First-principles data

orthorhombic yttrium scandium nitride (YSc2N3) [Immm], C replacing N (C_N) (site 2 of 2), 16.7% C substitution; DFT (PBE) (remark: doubtful); total spin magnetic moment of the cell 0.084 μ_B; largest single-site spin moment (m_max) 0.024 μ_B
hafnium sulfide (HfS2), neutral S-site vacancy (V_S) in a sheet, 36-atom supercell; HSE06 hybrid DFT (remark: doubtful: differences from other cells or methods may come from unequal k-meshes, smearings or other settings); total spin magnetic moment of the cell 0.000 μ_B; largest single-site spin moment (m_max) 0.000 μ_B
β-InSe, P replacing Se (P_Se), 1 of 16 replaced; PBE0 (remark: doubtful); total spin magnetic moment of the cell 0.500 μ_B; largest single-site spin moment (m_max) 0.119 μ_B
trigonal cadmium zinc oxide (CdZn5O6) [P3m1], Fe replacing Zn (Fe_Zn) (site 2 of 5), 1 of 15 replaced; DFT (PBE) (remark: doubtful: the moment doesn't fit the electron count, so bands are partly filled on this k-mesh); total spin magnetic moment of the cell 4.407 μ_B; largest single-site spin moment (m_max) 3.673 μ_B